A neutral missing Ir atom (site 3 of 4) in W₂Ir₉Pt (P4/mmm, No. 123) (cell size N_atoms = 48) was studied in r²SCAN, where its mean outward displacement of first-shell atoms from the defect site equals -0.038 Å and its maximum atomic displacement in the host lattice equals 0.060 Å.